Calculated properties

hydroxyl-terminated α-Al₂O₃(0001), 15.3 bridging OH per nm², reaction O-H* + RuCp2 → O-Ru(C5H5)* + CpH (first ligand exchange), 1.37 nm² surface cell | RPBE//r²SCAN+rVV10 (remark: not checked against measurements; includes a rearrangement after desorption) | ΔE_des of the gaseous product: -1.79 eV
bare amorphous HfO2, etch step *OH + *OH → *O + H2O(g) (H2O forming from OH and a neighbouring OH; once the site has reacted with 2 HBr), 1.19 nm² cell | r²SCAN+rVV10 (remark: not checked against measurements; one patch of a glass that a learned potential made) | energy change on desorption of the gaseous product: 1.19 eV
(0001)-oriented AlN whose top aluminum layer is 75% NH₂-capped and 25% NH₃-capped, etch step *Al + *NH2 + HCl(g) → *Al-Cl + NH3(g) (HCl turning NH2 into NH3), 1.00 nm² surface cell | HSE06-D3(BJ)//r²SCAN+rVV10 (remark: not checked against measurements; a better way to the gas may need less; other bonds change too; the polar slab has an unscreened field) | E_des of the gaseous product: 2.10 eV
hydroxylated α-cristobalite SiO₂(101) (4.9 OH/nm², single silanols), etch step (*NH)(*O)2SiF + HF(g) + H2O(g) → (*NH)(*O)SiF2 + *OH + H2O(g) (HF breaking the Si-O back bond, with H2O as the proton's relay; NH in place of one of the site's O neighbours), 1.63 nm² surface cell | r²SCAN+rVV10 (remark: not checked against measurements; a better way to the gas may need less) | E_des of the gaseous product: 0.72 eV
otherwise clean Si₀.₅Ge₀.₅(001)-2×1 with its in-plane lattice constant fixed to that of Si (strain −2.0%), reaction H* + H* → H2(g) (recombinative desorption) at neighbouring atoms of two dimers in one row (Si-H and Si-H), 2.36 nm² surface cell | r²SCAN+rVV10 (remark: not checked against measurements; includes a rearrangement after desorption; one random arrangement of the alloy) | ΔE_des of the gaseous product: -0.07 eV
bare MgO(100), etch step *OH + *OH → *O + H2O(g) (H2O forming from OH and a neighbouring OH; once the site has reacted with 2 HF), 1.41 nm² cell | HSE06-D3(BJ)//r²SCAN+rVV10 (remark: not checked against measurements; a better way to the gas may need less) | E_des of the gaseous product: 1.49 eV
fluorinated beta-Ga₂O₃(010), 11.6 F/nm², ligand transfer F* + SiCl4 → Cl* + SiFCl3, which hands Cl to a top Ga atom (originally bonded to 3 F and 2 O), 1.37 nm² surface cell | ωB97M-V//r²SCAN+rVV10 (remark: not checked against measurements; includes a rearrangement after desorption; the ligand ends on another atom; the surface is metastable, as it has a lower form) | energy change on desorption of the gaseous product: -0.03 eV
Ta(110) with 3.3 F per nm² on its terrace, etch step *TaOF2 + *F → TaOF3(g) (the Ta is an adatom, and takes F from the terrace), 1.23 nm² cell | rev-vdW-DF2//r²SCAN+rVV10 (remark: not checked against measurements) | desorption energy of the gas-phase product from its most stable adsorbed configuration found: 3.14 eV
Ru(0001) with 1.0 Br per nm² on its terrace, etch step *Ru + *Br → RuBr(g) (the Ru is an adatom, and takes Br from the terrace), 1.01 nm² cell | r²SCAN+rVV10 (remark: not checked against measurements; a structure isn't fully relaxed; the open-shell product is less sure) | energy change on desorption of the gaseous product: 5.38 eV
β-Si₃N₄(0001) with 6.0 × 10^14 cm⁻² OH and 6.0 × 10^14 cm⁻² NH, etch step (*N)2(*NH)SiF + HF(g) + H2O(g) → (*N)(*NH)SiF2 + *NH + H2O(g) (HF breaking the Si-N back bond (to *N), with H2O as the proton's relay), 1.50 nm² surface cell | r²SCAN+rVV10 (remark: not checked against measurements; a better way to the gas may need less; the surface is metastable, as it has a lower form) | energy change on desorption of the gaseous product: 0.54 eV
Si(111) covered by 1 ML H (one per top Si atom), etch step (*Si)GeBr3 + Br(g) → *Si• + GeBr4(g) (Br• breaking the last Ge-Si back bond, from the Ge side), 1.15 nm² surface cell | HSE06-D3(BJ)//r²SCAN+rVV10 with a ωB97M-V cluster correction (remark: not checked against measurements) | energy change on desorption of the gaseous product: 0.55 eV
amorphous Ta₂O₅ with 4.7 OH/nm², reaction O-H* + AlEt3 → O-AlEt2* + C2H6 (first ligand exchange), 1.27 nm² surface cell | RPBE//r²SCAN+rVV10 (remark: not checked against measurements; includes a rearrangement after desorption; one patch of a glass that a learned potential made) | ΔE_des of the gaseous product: -0.96 eV
GaN(101̄0) with all top-layer Ga and N atoms singly terminated by OH and H, respectively, etch step *Ga + *NH2 + HF(g) → *Ga-F + NH3(g) (HF turning NH2 into NH3; once the site has reacted with 1 HF), 0.99 nm² surface cell | r²SCAN+rVV10 (remark: not checked against measurements; a better way to the gas may need less) | E_des of the gaseous product: 0.64 eV
Mo(110) with 0.9 F per nm² on its terrace, etch step *MoF3 + *F → MoF4(g) (the Mo is an adatom, and takes F from the terrace), 1.12 nm² cell | r²SCAN+rVV10 (remark: not checked against measurements; a structure isn't fully relaxed; the open-shell product is less sure) | desorption energy of the gas-phase product from its most stable adsorbed configuration found: 4.53 eV
(110)-oriented In₀.₅Ga₀.₅As with a clean surface, etch step *AsH2 + *AsH → *As + AsH3(g) (AsH3 forming from AsH2 and a neighbouring AsH; once the site has reacted with 3 HF), 1.46 nm² surface cell | HSE06-D3(BJ)//r²SCAN+rVV10 (remark: not checked against measurements; a better way to the gas may need less; the alloy is an ordered stand-in) | energy change on desorption of the gaseous product: 1.07 eV
unmodified (1̄11) face of monoclinic-phase ZrO₂, etch step *OH + *OH → *O + H2O(g) (H2O forming from OH and a neighbouring OH; once the site has reacted with 2 HBr), 1.33 nm² surface cell | ωB97M-V//r²SCAN+rVV10 (remark: not checked against measurements; a better way to the gas may need less) | energy change on desorption of the gaseous product: 1.82 eV